{"compound": "P42/nmc tetragonal Hf₀.₅Zr₀.₅O₂ containing 6.25% titanium on the metal sites", "system": "epitaxial constraint: polar phase (111), biaxial strain 0%, orientation of lowest energy for this phase, 1 SQS, Hf₁₅Zr₁₅Ti₂O₆₄", "method": "r2SCAN+rVV10", "effective coordination number of Ti": 4.5, "mean bond length of Ti [Å]": 1.901, "effective coordination number of Hf": 6.3, "mean bond length of Hf [Å]": 2.120, "effective coordination number of Zr": 6.7, "mean bond length of Zr [Å]": 2.151}
{"compound": "interstitial H at the Si-terminated CoSi₂(111) ∥ Ta-terminated WC-prototype TaN(0001) coincidence interface", "system": "one impurity atom per 0.86 nm², near-coincidence match of 7:12 surface cells, in-plane rotation 10.9°, misfit accommodated by straining TaN -2.2% and -2.2%", "method": "PBEsol", "remark": "the same calculation in r2SCAN missed its lab check; an idealized interface, with no sites tried inside the TaN; the conductor would break within itself first", "Rice-Wang change in the work of separation per solute atom (negative if embrittling) (solute on the TaN fracture surface) [eV]": -0.95}
{"compound": "gas-phase reaction InMe2(OiPr) + H2O → InMe2(OH) + iPrOH", "method": "r2SCAN-D4//PBE0-D3(BJ)", "remark": "not checked against measurements", "reaction enthalpy at 298 K [kJ/mol]": 1.9}
{"compound": "periclase (MgO)", "system": "S at the O position (S_O), most favourable atomic arrangement for each defect charge", "method": "DD-r2SCAN", "remark": "not checked against measurements", "relaxation volume (charge +2, Fermi level at the valence band top) [Å³]": 20.7, "relaxation volume (charge +2, Fermi level at the conduction band bottom) [Å³]": 41.4, "slope of the formation energy with tensile biaxial strain in the (001) plane (charge +2, Fermi level at the valence band top, minimum over orientations) [meV/%]": -345, "slope of the formation energy with tensile biaxial strain in the (001) plane (charge +2, Fermi level at the valence band top, maximum over orientations) [meV/%]": -317, "slope of the formation energy with tensile strain under uniaxial stress along [110] (charge +2, Fermi level at the valence band top, minimum over orientations) [meV/%]": -279, "slope of the formation energy with tensile strain under uniaxial stress along [110] (charge +2, Fermi level at the valence band top, maximum over orientations) [meV/%]": -44}
{"compound": "Ti2Rh", "space_group": "I4/mmm", "method": "r2SCAN+SOC", "remark": "not checked against measurements", "Fermi surface area summed over both spins [Å⁻²]": 20.4, "mean Fermi velocity [×10⁵ m/s]": 4.88, "density of states at the Fermi level [states/(eV atom)]": 0.396}
{"compound": "dissociation of adsorbed CCHCHCHC(C)O into adsorbed CCHCHCC(C)O and H on Ir(211)", "method": "r2SCAN+rVV10//rev-vdW-DF2", "remark": "not checked against measurements", "reaction energy (each species adsorbed separately) [eV]": -0.24}
{"compound": "mono-Cl-terminated Si(100)-(2×1) (one Cl bonded to each dimer atom)", "system": "etch step (*Ge)(*Si)(*SiCl)SiCl + HCl(g) → (*Ge)(*Si)SiCl2 + *SiHCl (HCl breaking the Si-Si dimer bond; Ge in place of one of the site's Si neighbours), cell area 1.18 nm²", "method": "r2SCAN+rVV10", "zero-point correction to the activation barrier (from the adsorbed state) [eV]": -0.04, "zero-point correction to the transition-state energy (relative to the separated reactants) [eV]": -0.02, "zero-point correction to the adsorption energy before reaction [eV]": 0.02, "zero-point correction to the reaction energy (from the separated reactants to the product) [eV]": 0.07}
{"compound": "dissociation of adsorbed CH₃O into adsorbed CH₃ and O on Rh(111)", "method": "optB88-vdW//rev-vdW-DF2", "remark": "not checked against measurements", "reaction energy (each species adsorbed separately) [eV]": -0.19}
{"compound": "the gas-phase dissociative electron attachment e⁻ + SnHBr2 → SnBr2⁻ + H", "method": "PBE0-D3(BJ)//ωB97X-D3(BJ)", "remark": "not checked against measurements", "thermochemical threshold energy at 0 K [eV]": -0.65}
{"compound": "dysprosium-doped wurtzite GaN (16.7% of cation sites)", "system": "cell and ions relaxed to zero stress, single Ga₄₀Dy₈N₄₈ SQS cell", "method": "HSE06", "remark": "this method missed its lab check; 4f levels left out", "calculated band gap (counting any defect levels) [eV]": 3.1}
{"compound": "reaction Ru(Me-amd)2(CO)2* + O* → Ru(CH3NC(CH3)NCH2)(Me-amd)(CO)2* + OH* on Ru(10-15)", "system": "Me-amd: N,N'-dimethylacetamidinate", "method": "r2SCAN+rVV10//rev-vdW-DF2", "remark": "the same calculation in rev-vdW-DF2 missed its lab check", "activation barrier from the separately adsorbed reactants [eV]": 1.94}
{"compound": "SiCl₂F₂ surface species on a TaSi₂(10-12) slab with silicon termination", "method": "RPBE//rev-vdW-DF2", "remark": "the same calculation in rev-vdW-DF2 missed its lab check", "adsorption energy (negative if bound) [eV]": 0.18, "formation energy (against HF(g), SiH4(g), HCl(g) and H2(g)) [eV]": -3.51}
{"compound": "Al(iPr-amd)I adsorbed on Al-terminated θ-CuAl2(001)", "system": "iPr-amd: N,N'-diisopropylacetamidinate", "method": "rev-vdW-DF2", "longest C-N bond length within the adsorbate [Å]": 1.57, "Al-I bond length within the adsorbate [Å]": 2.58}
{"compound": "Al(Me-amd)(CH₃) on Al₃Sc(111), mixed Al/Sc termination", "system": "Me-amd: N,N'-dimethylacetamidinate", "method": "rev-vdW-DF2", "C-C bond length within the adsorbate [Å]": 1.49}
{"compound": "amorphous SiCN:H with a hydrogen content of 21 at.% (simulation cell Si₄₆N₃₂C₂₆H₂₈)", "system": "reaction Si-H + H2O → Si-OH + H2 of one molecule with one Si-H bond, Si–H 1.48 Å, one bond taken as typical, target Si bearing 1 H, 1 N and 2 C, outgoing H linked to 1 Si", "method": "r2SCAN+rVV10", "remark": "the glass is a bond-switching model; this glass's gap and easiest reactions may be those of defects", "calculated gap of the cell at Γ (before the molecule comes) [eV]": 3.06, "calculated gap of the cell at Γ (with the molecule beside it, before it reacts) [eV]": 3.06, "calculated gap of the cell at Γ (at the transition state) [eV]": 3.07, "calculated gap of the cell at Γ (in the product) [eV]": 3.05}
{"compound": "amorphous InGaZnO4 (cooled at 270 K/ps)", "system": "Zn atom (neighbours O at 1.92, 1.96 and 1.97 Å; H at 1.78 Å; nearest metal Ga at 2.97 Å; 1.78 Å from the defect) at an O vacancy holding one H (charge +1; as H on metal; the missing O was bonded to 2 In and 2 Zn; nearest metals Zn at 2.0 Å, Zn at 2.0 Å, In at 2.1 Å, Zn at 3.2 Å and Ga at 3.3 Å)", "method": "LAK ΔSCF on r2SCAN geometries", "remark": "not checked against measurements; a learned potential made the glass; includes a lasting rearrangement of the glass; without the cell's charged background, about 0.2 eV higher per unit of positive charge", "core-level Zn 2p binding-energy shift (relative to its element's mean in the defect-free film) [eV]": -0.09}
{"compound": "RuO₄ on the unhydroxylated, clean rutile TiO₂(110) slab", "system": "non-dissociative adsorption, θ = 0.87 nm⁻²", "method": "r2SCAN+rVV10", "net Bader charge on the adsorbate [e]": -0.04, "vacuum level shift on adsorption [eV]": -0.52}
{"compound": "amorphous multicomponent oxide with In, Ga and Zn cations in a mole ratio of 1:1:4", "system": "O atom (neighbours Zn at 1.90 Å (which has 4 O), Zn at 1.95 Å (4 O), Zn at 1.97 Å (4 O), Zn at 2.10 Å (4 O); 3.32 Å from the defect) at an O vacancy holding one H (charge 0; as H on metal; the missing O was bonded to 4 Zn; nearest metals Zn at 1.5 Å, Zn at 2.3 Å, Zn at 2.9 Å, Zn at 3.1 Å and Zn at 3.2 Å)", "method": "LAK on r2SCAN geometries", "remark": "a learned potential made the glass; it may ionize in a larger cell; this form is never the stable one in HSE06", "net s spin on the atom (in its PAW sphere) [electrons]": 0.005, "net p spin on the atom (in its PAW sphere) [electrons]": 0.035}
{"compound": "O-site N in amorphous Ga-Zn mixed oxide ([Ga]:[Zn] = 5:1)", "system": "on a threefold-coordinated O site with Ga neighbors at 1.84, 1.92 and 1.96 Å in the pristine host", "method": "HSE06", "remark": "a learned potential made the glass; not checked against measurements, and a related check on crystals missed; a single hole may be bound too weakly; one site in one model", "effective correlation energy U [eV]": 0.56}
{"compound": "polar orthorhombic (Pca21) Hf0.5Zr0.5O2 with Ge on 6.25% of the cation sites", "system": "(111) film at +1% biaxial strain, one quasi-random Hf15Zr15Ge2O64 cell, uniform polarization reversal with the polar and spacer layers swapping roles", "method": "PBEsol", "remark": "not checked against measurements; another path to the same state is lower", "switching barrier [meV per formula unit]": 46.2}
{"compound": "Au", "space_group": "Fm-3m", "system": "Al on Au's site", "method": "r2SCAN", "remark": "the same calculation in PBEsol missed its lab check", "isotropic principal value of the elastic dipole (positive if it expands the crystal) [eV]": -2.8}
{"compound": "amorphous In-Ga-Zn oxide (In:Ga:Zn = 1:3:2)", "system": "O atom (neighbours Ga at 1.88 Å (which has 4 O), Ga at 2.02 Å (5 O), In at 2.17 Å (6 O)), defect-free, quenched sample 3, 1 eV broadening, energy scale calibrated to ZnO's measured peak", "method": "LAK with a full core hole on r2SCAN geometries", "remark": "such values missed their lab check; a learned potential made the glass", "onset of the O K-edge absorption (where the cross-section reaches 0.25 Mb) [eV]": 531.62, "centroid of the O K-edge absorption (over 528 to 548 eV) [eV]": 538.69, "peak energy of the O K-edge absorption (1st of 2 peaks) [eV]": 533.1, "peak energy of the O K-edge absorption (2nd of 2 peaks) [eV]": 541.7}
{"compound": "Zn(C₂H₅)₂(ads) → Zn(C₂H₅)(ads) + C₂H₅(ads) on Zn-covered Mo(110), initial Zn coverage 14.3 atoms nm⁻²", "system": "A = 1.12 nm²", "method": "harmonic transition-state theory on rev-vdW-DF2", "remark": "this method missed its lab check on clean surfaces' barriers; may be too fast, as any rise to the separated fragments isn't counted", "log10 of the forward rate constant in s⁻¹ (200 °C)": 10.7, "log10 of the forward rate constant in s⁻¹ (300 °C)": 10.9, "log10 of the forward rate constant in s⁻¹ (400 °C)": 11.1, "log10 of the reaction probability per collision from the gas (300 °C)": -0.3}
{"compound": "gaseous RhCp⁺", "system": "doublet, cation of: (cyclopentadienyl)rhodium", "method": "ωB97X-D3(BJ)", "shortest Rh-C distance (center to ligand) [Å]": 2.104, "longest Rh-C distance (center to ligand) [Å]": 2.211}
{"compound": "amorphous HfO₂ with 6.7 OH/nm²", "system": "(cyclopentadienyl)tris(dimethylamido)hafnium adsorbed on a full inhibitor layer of 2,2,6,6-tetramethyl-3,5-heptanedione (enol) (bound by Hthd + OH* → C11H19O2* + H2O; 1.7 per nm²), less one molecule per cell,, supercell area of 1.19 nm²", "method": "HSE06-D3(BJ)//r2SCAN+rVV10", "remark": "not checked against measurements; one patch of a glass that a learned potential made", "molecular adsorption energy (negative if bound) [eV]": -1.34}
{"compound": "gas-phase reaction Ir(Me-amd)(cod) → Ir(Me-amd) + cod", "system": "Me-amd: N,N'-dimethylacetamidinato, cod: 1,5-cyclooctadiene", "method": "a collision-limit estimate on ωB97M-V//PBE0-D3(BJ)", "remark": "not checked against measurements", "log10 of an upper bound on the high-pressure rate constant in s⁻¹ (200 °C)": -30.4, "log10 of an upper bound on the high-pressure rate constant in s⁻¹ (300 °C)": -21.4, "log10 of an upper bound on the high-pressure rate constant in s⁻¹ (400 °C)": -15.1}
{"compound": "gaseous MgCl(OEt)", "system": "name: chloro(ethoxo)magnesium", "method": "CCSD(T)//ωB97X-D3(BJ)", "remark": "not checked against measurements", "vertical ionization energy [eV]": 9.97, "adiabatic ionization energy [eV]": 9.47, "vertical electron affinity [eV]": 0.19, "adiabatic electron affinity [eV]": 0.70, "anion vertical detachment energy [eV]": 1.63}
{"compound": "gaseous AsH2(SMe)", "system": "name: (methanethiolato)arsine", "method": "binary-encounter-Bethe (BEB) theory on Hartree-Fock orbitals with an ωB97M-V threshold", "remark": "not checked against measurements", "electron-impact ionization rate coefficient (Maxwellian electrons, kT = 2 eV) [m³/s]": 5e-16, "electron-impact ionization rate coefficient (Maxwellian electrons, kT = 3 eV) [m³/s]": 3.6e-15, "electron-impact ionization rate coefficient (Maxwellian electrons, kT = 5 eV) [m³/s]": 2e-14, "electron-impact ionization rate coefficient (Maxwellian electrons, kT = 10 eV) [m³/s]": 9.3e-14}
{"compound": "electron-impact ion-pair formation from gas-phase HfHCl giving HfCl⁺ and H⁻", "method": "PBE0-D3(BJ)//ωB97X-D3(BJ)", "remark": "not checked against measurements", "thermochemical threshold energy at 0 K [eV]": 9.20}
{"compound": "free-standing ZrO₂ slab (parent phase: monoclinic P21/c, orientation: (100), cation layers: 6)", "system": "H₂O adsorbed on both faces, 2 per 28 Å² on each", "method": "r2SCAN+rVV10", "remark": "not checked against measurements", "mean bond length of OH bound to 2 cations (at the surface) [Å]": 2.13, "mean Bader charge of OH bound to 2 cations (at the surface) [e]": -0.67, "mean bond length of H2O bound to 1 cation (at the surface) [Å]": 2.22, "mean Bader charge of H2O bound to 1 cation (at the surface) [e]": -0.01}
{"compound": "amorphous In-Zn oxide (In:Zn = 1:2)", "system": "In atom (neighbours O at 2.05, 2.13, 2.15, 2.15 and 2.20 Å; nearest metal Zn at 2.93 Å; 3.23 Å from the defect) at an O vacancy holding two H (charge +1; as two H on metals; the missing O was bonded to 1 In and 3 Zn; nearest metals Zn at 1.7 Å, In at 1.9 Å, Zn at 2.2 Å, Zn at 2.7 Å and In at 3.2 Å)", "method": "r2SCAN", "remark": "a learned potential made the glass; this form is never the stable one in HSE06", "net s spin on the atom (in its PAW sphere) [electrons]": -0.001, "net p spin on the atom (in its PAW sphere) [electrons]": -0.001, "net d spin on the atom (in its PAW sphere) [electrons]": 0.001}
{"compound": "amorphous multicomponent oxide with In, Ga and Zn cations in a mole ratio of 5:1:3", "system": "O atom (bonded to 2 In and 1 Ga; 3.39 Å from the defect) at an O vacancy holding two H (charge +2; as one H on metal and a hydroxyl; the missing O was bonded to 3 In and 1 Zn; nearest metals In at 2.0 Å, In at 2.5 Å, In at 2.6 Å, Zn at 2.6 Å and In at 3.6 Å)", "method": "HSE06 on r2SCAN geometries", "remark": "such values missed their lab check; a learned potential made the glass", "quadrupole coupling C_Q of ¹⁷O [MHz]": 5.01}